Calculated properties

- CoNi₃Si₄ (Pmc2₁), (001)-plane biaxial strain: +2.4%: PBE longest distance from Si to its first shell of neighbours 2.662 Å, strain normal to the (001) plane -2.259 %
- ordered Si₀.₅Ge₀.₅C₇ (Imm2), (100)-plane biaxial strain: -0.75%: PBE longest distance from Si to its first shell of neighbours 1.786 Å, strain normal to the (100) plane 0.208 %
- O₆Si₂Sn (C222), +1.2% [010] uniaxial strain: PBEsol longest distance from Si to its first shell of neighbours 1.624 Å, mean transverse strain -0.398 %
- GeSi3 (P2/m), -2.4% biaxial strain in the (100) plane: r2SCAN longest distance from Si to its first shell of neighbours 2.377 Å, strain normal to the (100) plane 1.005 %
- CGe₇Si₈ (C2), (001)-plane biaxial strain: +1.5%: r2SCAN longest distance from Si to its first shell of neighbours 2.434 Å
- ordered Si₀.₅Ge₂.₅N₄ (Pm), (001)-plane biaxial strain: -0.8%: r2SCAN longest distance from Si to its first shell of neighbours 1.770 Å, strain normal to the (001) plane 0.595 %
- CoGeIrSi (P2₁), (001)-plane biaxial strain: +1.5%: PBE longest distance from Si to its first shell of neighbours 3.091 Å, strain normal to the (001) plane -1.825 %
- PtSi₂Ti (Pmmm), -2.4% [010] uniaxial strain: PBEsol longest distance from Si to its first shell of neighbours 2.844 Å, mean transverse strain 1.338 %